First-principles data

r2SCAN+rVV10 gives Pd₈Ge(301) surface in #139 an E_surf of 1.7 J/m^2.